Calculated properties

Compound  Symmetry  Case  Method  Remark  Result  experiment
cubic tantalum(IV) carbide  -  -  GGA-PBEsol  -  bulk modulus 347 GPa  bulk modulus = 330 GPa
B2 cobalt monoaluminide  Pm3̄m  +1.5% equibiaxial strain in (111)  DFT-LDA  -  density of states within about 0.2 eV of the Fermi level 0.455 states/eV per atom; mean Fermi velocity 3.139 10⁵ m/s; energy relative to the unstrained cell 6.968 meV/atom; mean in-plane stress, positive in tension 6.755 GPa  -
wurtzite SiGe  P6₃mc  (0001)-plane biaxial strain: +3.6%, cell clamped out of plane  r²SCAN  -  theoretical band gap 0.20 eV  Si0.5Ge0.5 (alloy, amorphous): optical gap = 1.43 eV (film, hydrogenated a-Si,Ge:H, about 50 at.% Ge, magnetron sputtered, Tauc plot)
wurtzite cadmium(II) selenide  P6₃mc  pressurized to 2 GPa  GGA-PBE  -  hole mass (harmonic mean over directions) 0.182 m_e  CdSe (P63mc) at ambient pressure: hole mass = 0.6 m_e
Ca₃CdO₄  Pm3̄m  -  PBE+D3  doubtful: it includes the strain energy of another functional's geometry  formation energy -2.56 eV per atom  -
L12 Pt3Sn  Pm-3m  -1% biaxial strain in the (001) plane  GGA-PBEsol  -  resistivity times mean free path, ρλ (in the basal plane) 28.60 10⁻¹⁶ Ω m²; resistivity times mean free path, ρλ (along c) 36.19 10⁻¹⁶ Ω m²; energy relative to the unstrained cell 2.602 meV/atom; mean in-plane stress, positive in tension -2.664 GPa  -
β-brass (CuZn)  Pm-3m  +2% biaxial strain in the (111) plane  r²SCAN  -  resistivity times mean free path, ρλ (in the basal plane) 7.164 10⁻¹⁶ Ω m²; resistivity times mean free path, ρλ (along c) 7.048 10⁻¹⁶ Ω m²  -
antifluorite dipotassium telluride  -  -1% [001] uniaxial strain  HSE06@PBE  -  theoretical band gap 2.85 eV  -
W₂CSi  P6̄m2  -  r²SCAN  -  elastic constant C13 204.4 GPa; elastic constant C33 612.8 GPa; elastic constant C44 237.4 GPa; Drude plasma energy (mean over directions) 4.216 eV; Drude plasma energy (in the basal plane) 3.534 eV; Drude plasma energy (along c) 5.323 eV  -
InGaN₂  P3m1  -3% equibiaxial strain in (0001)  GGA-PBEsol  -  elastic constant C33 369.6 GPa; elastic constant C44 53.96 GPa; energy relative to the unstrained cell 25.28 meV/atom; mean in-plane stress, positive in tension -10.04 GPa; Poisson's ratio (Hill average) 0.327; longitudinal speed of sound in a polycrystal 6.364 km/s  -
TiAgAl₂  P4/mmm  -  MACE-MPA-0 (machine-learned potential)  -  formation energy -0.30 eV per atom  -
B1 columbium carbide  -  +1% equibiaxial strain in (001)  MEAM (force field)  -  energy relative to the unstrained cell 4.149 meV/atom; mean in-plane stress, positive in tension 5.491 GPa  -